DFT results

VNi15Sn4 (P4/mmm) / r2SCAN / net magnetic moment μ: 0.00 μ_B/atom
VMn₄Ru (C2, monoclinic) / r2SCAN / plasma frequency: 1.80 eV / Fermi velocity vF (rms): 1.33 ×10⁵ m/s / λ × ρ0: 21.7 ×10⁻¹⁶ Ω m² / lowest plasma frequency ωp: 1.63 eV / Drude plasma energy (maximum over directions): 2.03 eV / electrical resistivity times electron mean free path (ρ·λ) for transport along the best axis: 18.6 ×10⁻¹⁶ Ω m²
Y₂ZrIn (P4/mmm, tetragonal) / r2SCAN / hyperbolic spectral bandwidth Δ(ħω): 0.00 eV / average interband ε₂ between 800 and 2500 nm: 35
Cu2MgSnSe4 (I-42m) / HSE06 / theoretical band gap Eg: 0.96 eV